one Re atom on free-standing graphene with a six-atom hole (one ring) whose 6 rim atoms are replaced by O by RPBE on r2SCAN+rVV10 geometries (remark: the same calculation in r2SCAN+rVV10 missed its lab check; a lower state that displaces an atom of the sheet isn't counted) → energy of the lowest-energy site referenced to the adatom on the pristine sheet -1.85 eV